DFT results

Formula	Symmetry	System	Functional	Result
LiZnI3	P1	Te on I's site	the study of a defect (r²SCAN+rVV10, against HSE06's band edges, with one trapped carrier's self-interaction removed)	defect formation enthalpy at mid-gap EF under the growth conditions most favourable to the defect 0.04 eV
NbV2S4	P21/m	-	r²SCAN	ΔEf -1.28 eV atom⁻¹
Ni8Ga8H	P4/mmm	non-spin-polarized	r²SCAN	density ρ 8.77 g/cm³; crystal binding energy relative to isolated atoms 3.92 eV atom⁻¹; DOS at EF 0.363 per eV per atom
Rh2In3Sb	Fmm2	-	r²SCAN	bulk modulus B0 105 GPa